First-principles data

transition-state theory on optB88-vdW//r2SCAN+rVV10 (no better than guessing on published processes) predicts that the initial uptake of bis(ethylcyclopentadienyl)ruthenium after the inhibitor butanethiol (100 Pa; a layer with a one-molecule gap in each cell wherever it stays) on wurtzite CoO(0001) with 5.7 bridging OH per nm² (a model of cobalt's native oxide) versus methylated amorphous SiO2 (a model of SiOCH), with 2.8 Si-CH3 and 1.4 OH per nm² (at 10 Pa precursor) (remark: r2SCAN+rVV10 missed its lab check on sticking probabilities; first steps on ideal surfaces, not a film's selectivity; one patch of a glass that a learned potential made; the slab may have a lower form; this approach missed its lab check on selectivity; this method nearly closes the oxide's gap; uptake on SiOCH may be too high; uptake on oxidised Co may be too low) has a decades of uptake selectivity, oxidised Co over SiOCH, at 250 °C of -14.3 and a decades of uptake selectivity, oxidised Co over SiOCH, at 350 °C of -12.8.